DFT results

- monoclinic silica(010) (Cc), 8.8 Å thick layer: DFT-LDA CBM depth below vacuum 5.37 eV; vs experimental value: SiO2 (phase not stated): electron affinity 0.9 eV
- 2H beta-gallium selenide, free-standing 2D crystal, 1 ML: revPBE+D3 CBM depth below vacuum 3.39 eV; vs experimental value: GaSe (phase not stated): electron affinity 3.35 eV
- rhombohedral ordered GaP0.4As0.6(11-20) (R3m), 3.9 Å thick layer: GGA-PBEsol CBM depth below vacuum 3.75 eV
- Bi2As2Se3Te3, free-standing 2D crystal: GGA-PBE (remark: doubtful) CBM depth below vacuum 4.62 eV
- InAlGa2P4 (Cm), (010) surface, 7.9 Å film: GGA-PBEsol CBM depth below vacuum 3.88 eV
- trirutile zinc antimonate(001), 18.7 Å thick layer: HSE06@PBE CBM depth below vacuum 6.10 eV
- AlBN2 (R3m), (11-20) surface, 7.1 Å film: PW91 CBM depth below vacuum 2.84 eV
- trigonal PbSbAsO6(11-20) (P312), 7.8 Å thick layer: r²SCAN CBM depth below vacuum 4.65 eV
- PbSnBr4 (C2/m), sheet, 1 layer: rev-vdW-DF2 CBM depth below vacuum 4.42 eV
- orthorhombic strontium calcium fluoride SrCa2F6(110) (Immm), 6.5 Å thick layer: GGA-PBE CBM depth below vacuum 1.46 eV
- orthorhombic Cu2TeS2Se2 (Fmm2), free-standing 2D crystal, 1 ML: r2SCAN+D3(BJ) (remark: doubtful) CBM depth below vacuum 5.13 eV
- monoclinic In3AlGaN2Sb3(010) (Cm), 6.0 Å thick layer: GGA-PBE CBM depth below vacuum 4.35 eV